zinc blende Zn0.67Mg0.33O with In on 4.17% of the cation sites and compensating vacancies on 2.08% of the cation sites, stress-free, one quasi-random Zn29Mg16In2O48 cell / r2SCAN+rVV10 / mean Bader charge of Zn: 1.27 e / mean Bader charge of Mg: 1.73 e / mean Bader charge of In: 1.81 e / mean Bader charge of O: -1.42 e
Mn-substituted wurtzite ZnO (16.7% cation-site substitution), no applied stress, one SQS realization with cell contents Zn40Mn8O48 / r2SCAN+rVV10 / mean Bader charge of Zn: 1.28 e / mean Bader charge of Mn: 1.44 e / mean Bader charge of O: -1.31 e
rock salt ZnO with Si on 2.08% of the cation sites and compensating vacancies on 2.08% of the cation sites, stress-free, one quasi-random Zn46SiO48 cell / r2SCAN+rVV10 / mean Bader charge of Zn: 1.34 e / mean Bader charge of Si: 3.29 e / mean Bader charge of O: -1.35 e
(Zn, W):Hf0.5Zr0.5O2, antipolar orthorhombic Pbca, Zn/(all cations) = 6.25%, W/(all cations) = 6.25%, no applied stress, one SQS realization with cell contents Hf14Zr14Zn2W2O64 / r2SCAN+rVV10 / mean Bader charge of Zn: 1.42 e / mean Bader charge of Hf: 2.73 e / mean Bader charge of Zr: 2.69 e / mean Bader charge of W: 3.14 e / mean Bader charge of O: -1.33 e
Na and B co-doped wurtzite ZnO (8.33% and 8.33% of cation sites, respectively), no applied stress, one SQS realization with cell contents Zn40Na4B4O48 / r2SCAN+rVV10 / mean Bader charge of Zn: 1.29 e / mean Bader charge of Na: 0.86 e / mean Bader charge of B: 2.41 e / mean Bader charge of O: -1.35 e
wurtzite Zn0.67Mg0.33O with Be on 4.17% of the cation sites, stress-free, one quasi-random Zn30Mg16Be2O48 cell / r2SCAN+rVV10 / mean Bader charge of Zn: 1.28 e / mean Bader charge of Mg: 1.73 e / mean Bader charge of Be: 1.77 e / mean Bader charge of O: -1.45 e
wurtzite ZnO with Cd on 25% of the cation sites, (0001) film at 0% biaxial strain, one quasi-random Zn36Cd12O48 cell / r2SCAN+rVV10 / mean Bader charge of Zn: 1.29 e / mean Bader charge of Cd: 1.21 e / mean Bader charge of O: -1.27 e
rock salt Zn0.67Mg0.33O with Al on 4.17% of the cation sites and compensating vacancies on 2.08% of the cation sites, stress-free, one quasi-random Zn29Mg16Al2O48 cell / r2SCAN+rVV10 / mean Bader charge of Zn: 1.33 e / mean Bader charge of Mg: 1.75 e / mean Bader charge of Al: 2.58 e / mean Bader charge of O: -1.49 e
zincblende Zn0.67Mg0.33O with 4.17% Sc and 2.08% charge-compensating vacancies on the cation sublattice, no applied stress, one SQS realization with cell contents Zn29Mg16Sc2O48 / r2SCAN+rVV10 / mean Bader charge of Zn: 1.26 e / mean Bader charge of Mg: 1.73 e / mean Bader charge of Sc: 2.01 e / mean Bader charge of O: -1.43 e
rock salt Zn0.67Mg0.33O with S on 8.33% of the anion sites, stress-free, one quasi-random Zn32Mg16O44S4 cell / r2SCAN+rVV10 / mean Bader charge of Zn: 1.28 e / mean Bader charge of Mg: 1.75 e / mean Bader charge of O: -1.47 e / mean Bader charge of S: -1.05 e